First-principles data

ordered TiSe0.5S0.5 in P-6m2, 3 + 3 superlattice
functional: HSE
calculated energy band gap: 0.0 eV

ordered Sn0.5Ge0.5SiC in Pmm2, 2 + 2 superlattice
functional: HSE
N(E) within ~0.4 eV of EF: 0.119 states/eV per atom

α′-Ag3In in Pm-3m
functional: RPA@r²SCAN
enthalpy of formation: -0.1 eV/atom

La2 Lu2 O1 Si2 in I4/mmm
functional: HSE
calculated energy band gap: 0.0 eV

ordered CuCNSe0.5S0.5 in P3m1, 2 + 2 superlattice
functional: HSE
enthalpy of formation: 0.1 eV/atom

MnFeNi4GaSi in P4/mmm, 1 + 1 superlattice
functional: HSEsol
net magnetic moment μ: 1.2 μB per atom

beta-Sn
functional: LDA
N(E) within ~0.4 eV of EF: 0.444 states/eV per atom

Cu1 Pd1 Se2 Te2 in P2, 2 + 2 superlattice
functional: SevenNet-0 (machine-learned potential)
enthalpy of formation: -0.2 eV/atom

Ge1 Nb6 Sb1 in P-4m2, 2 + 2 superlattice
functional: GGA-PBEsol
N(E) within ~0.4 eV of EF: 0.934 states/eV per atom
G_Hill: 78.70 GPa
modulus of elasticity (Hill average): 207.3 GPa
ν (Hill average): 0.317
polycrystalline longitudinal sound velocity: 5.706 km s⁻¹
transverse wave speed cT in a polycrystalline solid: 2.954 km s⁻¹

LaLuK2F8 (lanthanum lutetium potassium fluoride) in P4/mmm, 1 + 1 superlattice
functional: GGA-PBEsol
enthalpy of formation: -3.7 eV/atom

TiCoB3 (titanium cobalt boride) in Cmcm
functional: HISS
N(E) within ~0.4 eV of EF: 0.126 states/eV per atom

Bi1 Sb1 Sc3 Te1 in P2/c, 2 + 2 superlattice
functional: HSE
atomic volume: 26 Å3/atom

P1 Si1, 2D form
functional: r²SCAN+D3(BJ)
IP: 6.2 eV

H1 La1 O1 in F-43m
functional: GGA-PBEsol
atomic volume: 15 Å3/atom

Ba-Pd-Ga compound BaPd2Ga in R-3m
functional: optB86b-vdW
N(E) within ~0.4 eV of EF: 0.472 states/eV per atom

Mo-Ir-Co compound MoIrCo2 in Ama2
functional: BEEF-vdW
N(E) within ~0.4 eV of EF: 0.861 states/eV per atom
degree of spin polarisation around EF: -2.50 %
largest atomic spin magnetic moment: 0.880 Bohr magnetons

Cr-Fe-Al compound Cr2FeAl in Immm
functional: GGA-PBEsol
enthalpy of formation: -0.2 eV/atom

CaIrO3-type MgGeO3
functional: LDA
hole eff. mass (directional harmonic avg.): 1.654 mₑ

Ta-Fe compound Ta3Fe2 in I4/mmm
functional: r²SCAN
calculated energy band gap: 0.0 eV

ordered CoAlSi0.5Ge0.5 in P4mm, 1 + 1 superlattice
functional: SOGGA11
degree of spin polarisation around EF: 7.64 %

BaSrCuO3 in Pmmm, 1 + 1 superlattice
functional: OFR2
remark: doubtful: it includes the strain energy of another functional's geometry
enthalpy of formation: -2.1 eV/atom

ScInSe2 (scandium indium selenide) in R3m
functional: PET-OMat-S (machine-learned potential)
compression modulus: 41 GPa

AlSb (aluminum antimonide) in P63/mmc
functional: LDA
N(E) within ~0.4 eV of EF: 0.383 states/eV per atom

Sn3SSeTe in Imm2
functional: AM05
remark: doubtful: it includes the strain energy of another functional's geometry
enthalpy of formation: -0.3 eV/atom

La2CoNiCu2Si4 in P4mm, 1 + 1 superlattice
functional: PET-OMat-S (machine-learned potential)
atomic volume: 17 Å3/atom

ordered MgAu2Al0.5Ga0.5 in P-6m2, 2 + 2 superlattice
functional: GGA-PBEsol
enthalpy of formation: -0.5 eV/atom

TaNbMo6 in P4/mmm, 1 + 1 superlattice
functional: optB86b-vdW
N(E) within ~0.4 eV of EF: 0.530 states/eV per atom

ordered Cr4In0.5Ga0.5 in P4/n, 2 + 2 superlattice
functional: r²SCAN
calculated energy band gap: 0.0 eV

BaSrCu2Si4 in Amm2, 1 + 1 superlattice
functional: r²SCAN
N(E) within ~0.4 eV of EF: 0.361 states/eV per atom

Co-Ni-Ag compound Co4NiAg in Amm2
functional: PET-OMat-S (machine-learned potential)
enthalpy of formation: 0.2 eV/atom

Cu1 Mn1 Na1 Se1 Te1 in P3m1, 1 + 1 superlattice
functional: HSE
atomic volume: 24 Å3/atom

Cr-Ru-Rh-Zn compound Cr2Ru3Rh3Zn4 in Pmmm, 2 + 2 superlattice
functional: GGA-PBEsol
atomic volume: 13 Å3/atom